DFT results

compound & space group & functional & result \\
\hline
C1 Cu1 Nb1 O5 & P2$_1$/c & r2SCAN+rVV10 & mean atomic volume 10.6 Å3/atom \\
Ba1 Co2 O3 & Fdd2 & r2SCANh & enthalpy of formation -1.78 eV/atom \\